{"formula": "TiSi", "sg": "Pnma", "case": "interstitial He, under 1 bar of He, if no compound forms", "xc": "RPBE on rescaled r²SCAN geometries", "remark": "not checked against measurements", "log₁₀ solubility of He (He/host atomic ratio) at 100 °C": -60.0, "log₁₀ solubility of He (He/host atomic ratio) at 400 °C": -36.0, "log₁₀ solubility of He (He/host atomic ratio) at 800 °C": -24.8}
{"formula": "ZrN", "sg": "Fm-3m", "case": "helium interstitial (He_i), under 1 bar of He, if no compound forms", "xc": "PBEsol on rescaled r²SCAN geometries", "remark": "not checked against measurements", "log₁₀ solubility of He (He/host atomic ratio) at 100 °C": -61.0, "log₁₀ solubility of He (He/host atomic ratio) at 400 °C": -36.7, "log₁₀ solubility of He (He/host atomic ratio) at 800 °C": -25.5}